Zr2Pt2GaSb in I-42d, H(i) center, in the growth limit that most favours this defect by r2SCAN with HSE06 band edges => defect formation energy of the +1 charge state for E_F at the valence band edge 0.64 eV, defect formation energy of the -1 charge state for E_F at the valence band edge 2.61 eV
Cr0.75Mn0.25Si in P213, random substitutional alloy by r2SCAN => formation energy per atom -0.21 eV per atom